Calculated properties

Ti2CuH2 (space group I4/mmm, no. 139), (100) facet, 7.8 Å thick layer
functional: HSE06 hybrid DFT
remark: doubtful: it includes the strain energy of another functional's geometry
γ_surf: 1.86 J/m^2

La2ZnIn (space group P4/mmm, no. 123), (110) facet, 10.6 Å thick layer
functional: DFT (PBEsol)
remark: doubtful: the cells may differ in a second way, such as a distortion that only some of them made, so their differences needn't come from the stated change
γ_surf: 0.85 J/m^2

pyrite-type PbO2 (space group Pa-3, no. 205), (110) facet, 5.7 Å thick layer
functional: HSE06 hybrid DFT
remark: doubtful: it includes the strain energy of another functional's geometry
γ_surf: 1.09 J/m^2

KNa2Sb (space group Fm-3m), (110) surface, 10.9 Å film
functional: HISS
remark: doubtful: it includes the strain energy of another functional's geometry
γ_surf: 0.39 J/m^2

LaScPd2 (space group P4/mmm, no. 123), (110) facet, 7.2 Å thick layer
functional: HSE06 hybrid DFT
remark: doubtful: it includes the strain energy of another functional's geometry
γ_surf: 0.87 J/m^2

FePt (space group C2/m), (100) surface, 4.3 Å film
functional: MEAM (force field)
γ_surf: 2.32 J/m^2

GaAl2As3 (space group P3m1, no. 156), (11-20) facet, 4.0 Å thick layer
functional: PBEsol+D3(BJ)
remark: doubtful: it includes the strain energy of another functional's geometry
γ_surf: 0.87 J/m^2

Ta2AlC MAX phase, (10-10) facet, 8.0 Å thick layer
functional: HSEsol+SOC
remark: doubtful: it includes the strain energy of another functional's geometry
γ_surf: 3.39 J/m^2

ordered Hf0.25Ti0.75As0.5P0.5 (space group P3m1, no. 156), (11-20) facet, 7.1 Å thick layer
functional: DFT (PBEsol)
γ_surf: 1.86 J/m^2

Ti4NiZn (space group P4/mmm), (110) surface, 8.4 Å film
functional: HSE06 hybrid DFT
remark: doubtful: it includes the strain energy of another functional's geometry
γ_surf: 1.83 J/m^2

TlSe-type In0.5Ga0.5Se (space group I4/mcm, no. 140), (100) facet, 12.2 Å thick layer
functional: DFT-LDA
γ_surf: 0.26 J/m^2

NiCu4Al2 (space group R3m, no. 160), (11-20) facet, 4.0 Å thick layer
functional: r²SCAN+rVV10
γ_surf: 1.90 J/m^2

RbBeI3 (space group C2/m), (001) surface, 18.0 Å film
functional: r²SCAN+SOC
remark: doubtful: it includes the strain energy of another functional's geometry
γ_surf: 0.05 J/m^2

ErAu4 (space group I4/m, no. 87), (110) facet, 9.4 Å thick layer
functional: PET-OMat-S (machine-learned potential)
γ_surf: 0.92 J/m^2

ZrTaC2 (space group P4/nmm, no. 129), (100) facet, 6.4 Å thick layer
functional: r2SCAN meta-GGA
γ_surf: 3.36 J/m^2

CaCu2Al (space group R3m), (11-20) surface, 10.4 Å film
functional: rev-vdW-DF2
remark: doubtful: it includes the strain energy of another functional's geometry
γ_surf: 1.17 J/m^2

Ti3Pt2NiGe3 (space group P3m1, no. 156), (11-20) facet, 6.2 Å thick layer
functional: PET-OMat-S (machine-learned potential)
γ_surf: 1.85 J/m^2

Sc5Rh4Sn (space group P4/mmm, no. 123), (110) facet, 8.9 Å thick layer
functional: DFT (PBEsol)
γ_surf: 1.60 J/m^2

Ir4CuAl5 (space group P4/mmm, no. 123), (110) facet, 6.3 Å thick layer
functional: HSE06 hybrid DFT
remark: doubtful: it includes the strain energy of another functional's geometry
γ_surf: 2.06 J/m^2

KNaZnO2 (space group C2/c), (001) surface, 8.9 Å film
functional: DFT (PBEsol)
γ_surf: 0.48 J/m^2

Ga3P2As (space group Cc, no. 9), (010) facet, 11.7 Å thick layer
functional: DFT-LDA
remark: doubtful: it includes the strain energy of another functional's geometry
γ_surf: 0.89 J/m^2

Hg2ZnTe3 (space group Cc, no. 9), (010) facet, 20.3 Å thick layer
functional: PET-OMAD-S (machine-learned potential)
γ_surf: 0.23 J/m^2

Pd7Cu4In (space group P-1, no. 2), (001) facet, 6.6 Å thick layer
functional: HSE06 hybrid DFT
remark: doubtful: it includes the strain energy of another functional's geometry
γ_surf: 1.32 J/m^2

C49 TiSi2 (space group Cmcm), (110) surface, 17.0 Å film
functional: DFT (PBEsol)
γ_surf: 2.10 J/m^2